According to r2SCAN, Rb2KNpO4 (space group C2/m) has a me* of 12.00 m_0.

At the r2SCAN level, rhombohedral BaCu₄As₂ (space group R3̄m) shows an unscreened intraband plasma energy of 2.90 eV, a minimum Drude plasma frequency over polarization directions of 2.64 eV, a lowest plasmon energy of 12.84 eV, a solar energy absorption of an opaque layer of 57 %, a daylight transmittance of a 10 nm film of 28 % and a spectral width of the indefinite-permittivity range of 0.00 eV.

According to r2SCAN, rhombohedral SrIrGa₂ (space group R3̄m) has a L* (CIELAB colour) of 79, a CIELAB a* (+ red, − green) of 1, a yellowness (b*) of 2 and a CIELAB chroma of 2.

At the r2SCAN level, tetragonal TiPt₅Al (space group P4/mmm) shows a N(EF) of 0.33 per eV per atom.

At the r2SCAN level, orthorhombic CaMg₂Sn₃ (space group Cmmm) shows a mean atomic volume of 24.7 Å³/atom.

At the r²SCAN+rVV10 level, orthorhombic Ag₂ZnI₃Br (space group Pmn2₁) shows a Br-site Vzz of 18.5 ×10²¹ V/m², a (Vxx − Vyy)/Vzz at the Br site of 0.72, an unsigned quadrupole coupling constant (QCC) of Br of 138 MHz and a highest-frequency Br NQR line of 74.9 MHz.

According to r2SCAN, tetragonal LiGdOSe (space group P4/nmm) has a largest sphere-integrated spin magnetisation of 6.85 μ_B.

At the r²SCAN+rVV10 level, monoclinic Na₂UPuSe₄ (space group P2/m) shows a density of 6.63 g/cm3.